Simulation summary

* t-phase HfO2 (P42/nmc) with 6.25% La (cation-site basis) and 1.56% compensating O vacancies (O-site basis), epitaxial constraint: polar phase (111), biaxial strain -2%, orientation of lowest energy for this phase, 1 SQS, Hf30La2O63: r2SCAN+rVV10 (remark: not checked against measurements; the tetragonal cell is distorted, and is tetragonal only on average) mean optical permittivity 4.73
* monoclinic (P21/c) Hf0.5Zr0.5O2 with La on 6.25% of cation sites and F on 3.12% of anion sites, stress-free, Hf15Zr15La2O62F2 SQS supercell, one configuration: LDA (remark: not checked against measurements) mean optical permittivity 5.05
* ZrO2:Sc,Ta (6.25 and 6.25 cat%, respectively) in the monoclinic P21/c phase, stress-free, Zr28Sc2Ta2O64 SQS supercell, one configuration: r²SCAN (remark: not checked against measurements) mean optical permittivity 4.88
* t-phase ZrO2 (P42/nmc) with 12.5% Gd (cation-site basis) and 3.12% compensating O vacancies (O-site basis), epitaxial constraint: polar phase (111), biaxial strain 0%, orientation of lowest energy for this phase, 1 SQS, Zr28Gd4O62: r²SCAN (remark: not checked against measurements; the tetragonal cell is distorted, and is tetragonal only on average) mean optical permittivity 4.93
* HfO2:Mg (Pca2₁, 3.12% cation-site substitution, 1.56% of O sites vacant for charge balance), stress-free, Hf31MgO63 SQS supercell, one configuration: LDA (remark: not checked against measurements) mean optical permittivity 5.08
* tetragonal (P42/nmc) ZrO2 with S on 6.25% of the anion sites, stress-free, Zr32O60S4 cell: HSE06 (remark: not checked against measurements; the tetragonal cell is distorted, and is tetragonal only on average) mean optical permittivity 4.96
* P21/c HfO2 containing clusters of neighboring substitutional Ce atoms at an overall cation fraction of 12.5%, Hf28Ce4O64 supercell, cell shape and volume relaxed to zero stress: r2SCAN+rVV10 (remark: not checked against measurements) mean optical permittivity 4.84
* monoclinic (P21/c) Hf0.5Zr0.5O2 with Co on 9.38% of the cation sites and compensating vacancies on 4.69% of the O sites, stress-free, one quasi-random Zr15Hf14Co3O61 cell: GGA-PBEsol (remark: not checked against measurements) mean optical permittivity 5.20
* P21/c HfO2 with 3.12% of the cations replaced by Si, stress-free, Hf31SiO64 SQS supercell, one configuration: GGA-PBEsol (remark: not checked against measurements) mean optical permittivity 4.91
* Hf0.25Zr0.75O2:Ca (Pca2₁, 3.12% cation-site substitution, 1.56% of O sites vacant for charge balance), stress-free, Zr24Hf7CaO63 SQS supercell, one configuration: LDA (remark: not checked against measurements) mean optical permittivity 5.35
* gadolinium and cerium co-doped monoclinic Hf0.5Zr0.5O2 (P21/c) on 6.25% and 3.12% of cation sites respectively, with 1.56% of O sites vacant for charge compensation, stress-free, Zr15Hf14Gd2CeO63 SQS supercell, one configuration: LDA (remark: not checked against measurements) mean optical permittivity 5.14
* Hf0.5Zr0.5O2:Cr (Pca2₁, 18.8% cation-site substitution, 4.69% of O sites vacant for charge balance), stress-free, Hf13Zr13Cr6O61 SQS supercell, one configuration: r2SCAN+rVV10 (remark: not checked against measurements; the cell is held, and may deform if free) mean optical permittivity 5.00
* HfO2 with the monoclinic P21/c structure, Sr acceptors on 9.38% of the cation sublattice, O-site vacancies (4.69%) providing charge compensation, stress-free, Hf29Sr3O61 SQS supercell, one configuration: r²SCAN (remark: not checked against measurements) mean optical permittivity 4.37
* ZrO2 in the tetragonal P42/nmc phase with 3.12% magnesium and 3.12% tungsten substitution on the cation sublattice, stress-free, Zr30MgWO64 SQS supercell, one configuration: r²SCAN (remark: not checked against measurements) mean optical permittivity 5.03
* t-phase HfO2 (P42/nmc) with 9.38% Mn (cation-site basis) and 4.69% compensating O vacancies (O-site basis), stress-free, Hf29Mn3O61 SQS supercell, one configuration: HSE06 (remark: not checked against measurements; the tetragonal cell is distorted, and is tetragonal only on average) mean optical permittivity 4.36
* HfO2 (polar orthorhombic, No. 29) doped with V on 3.12% of cation sites and N on 1.56% of anion sites, stress-free, Hf31VO63N SQS supercell, one configuration: HSE06 (remark: not checked against measurements) mean optical permittivity 4.49
* ZrO2:Si,Ti (6.25 and 6.25 cat%, respectively) in the monoclinic P21/c phase, stress-free, Zr28Si2Ti2O64 SQS supercell, one configuration: LDA (remark: not checked against measurements; the monoclinic phase is strongly distorted) mean optical permittivity 5.28
* charge-compensated Y/Ti co-doped polar orthorhombic ZrO2 (Pca2_1) with Y on 6.25% and Ti on 3.12% of cation sites and vacancies on 1.56% of O sites, stress-free, Zr29Y2TiO63 SQS supercell, one configuration: HSE06 (remark: not checked against measurements) mean optical permittivity 4.62
* t-phase HfO2 (P42/nmc) with 6.25% Al (cation-site basis) and 1.56% compensating O vacancies (O-site basis), epitaxial constraint: polar phase (001), biaxial strain +3%, orientation of lowest energy for this phase, 1 SQS, Hf30Al2O63: r2SCAN+rVV10 (remark: not checked against measurements; the tetragonal cell is distorted, and is tetragonal only on average) mean optical permittivity 4.51
* tetragonal (P42/nmc) ZrO2 with La on 6.25% of the cation sites, Si on 3.12% of the cation sites and compensating vacancies on 1.56% of the O sites, stress-free, one quasi-random Zr29La2SiO63 cell: r²SCAN (remark: not checked against measurements) mean optical permittivity 4.97
* tetragonal (P42/nmc) Hf0.5Zr0.5O2 co-doped with Y on 6.25% and Ce on 3.12% of the cation sites, with compensating vacancies on 1.56% of the O sites, stress-free, Zr15Hf14Y2CeO63 SQS supercell, one configuration: r2SCAN+rVV10 (remark: not checked against measurements) mean optical permittivity 4.94
* polar orthorhombic (Pca21) HfO2 with La on 3.12% of the cation sites and F on 1.56% of the anion sites, stress-free, one quasi-random Hf31LaO63F cell: LDA (remark: not checked against measurements) mean optical permittivity 5.12
* tetragonal (P42/nmc) HfO2 doped with 6.25 at.% Ti (cation basis), epitaxial constraint: polar phase (111), biaxial strain -1%, orientation of lowest energy for this phase, 1 SQS, Hf30Ti2O64: r2SCAN+rVV10 (remark: not checked against measurements; the tetragonal cell is distorted, and is tetragonal only on average) mean optical permittivity 4.80
* HfO2 in the tetragonal P42/nmc phase with 12.5% scandium and 12.5% niobium substitution on the cation sublattice, stress-free, Hf24Sc4Nb4O64 SQS supercell, one configuration: LDA (remark: not checked against measurements; the tetragonal cell is distorted, and is tetragonal only on average) mean optical permittivity 5.40
* tetragonal (P42/nmc) ZrO2 with Y on 12.5% of the cation sites and compensating vacancies on 3.12% of the O sites, with the dopants filling adjacent cation planes in turn, normal to the polar phase's a axis, Zr28Y4O62 supercell, cell shape and volume relaxed to zero stress: LDA mean optical permittivity 5.37
* t-phase ZrO2 (P42/nmc) with 6.25% Y (cation-site basis) and 1.56% compensating O vacancies (O-site basis), epitaxial constraint: polar phase (001), biaxial strain +1%, orientation of lowest energy for this phase, 1 SQS, Zr30Y2O63: GGA-PBEsol (remark: not checked against measurements) mean optical permittivity 5.42
* ZrO2:Si,Ce (6.25 and 6.25 cat%, respectively) in the monoclinic P21/c phase, stress-free, Zr28Si2Ce2O64 SQS supercell, one configuration: r2SCAN+rVV10 (remark: not checked against measurements; the monoclinic phase is strongly distorted) mean optical permittivity 4.87
* tetragonal (P42/nmc) HfO2 with Ba on 6.25% of the cation sites and Mo on 6.25% of the cation sites, stress-free, one quasi-random Hf28Ba2Mo2O64 cell: GGA-PBEsol (remark: not checked against measurements; the tetragonal cell is distorted, and is tetragonal only on average) mean optical permittivity 5.29
* polar orthorhombic (Pca21) HfO2 with Ni on 9.38% of the cation sites and compensating vacancies on 4.69% of the O sites, stress-free, one quasi-random Hf29Ni3O61 cell: GGA-PBEsol (remark: not checked against measurements; the gap is narrow, which makes responses unsure) mean optical permittivity 5.27
* monoclinic (P21/c) HfO2 with Sc on 3.12% of the cation sites and F on 1.56% of the anion sites, stress-free, one quasi-random Hf31ScO63F cell: GGA-PBEsol (remark: not checked against measurements) mean optical permittivity 4.91
* ZrO2 with the monoclinic P21/c structure, Pb acceptors on 3.12% of the cation sublattice, O-site vacancies (1.56%) providing charge compensation, stress-free, Zr31PbO63 SQS supercell, one configuration: r²SCAN (remark: not checked against measurements) mean optical permittivity 4.92
* tetragonal (P42/nmc) HfO2 with Mg on 3.12% of the cation sites and compensating vacancies on 1.56% of the O sites, clamped to the polar phase's (111) plane at -1% biaxial strain, in its own lowest orientation, one quasi-random Hf31MgO63 cell: GGA-PBEsol (remark: not checked against measurements; the tetragonal cell is distorted, and is tetragonal only on average) mean optical permittivity 5.08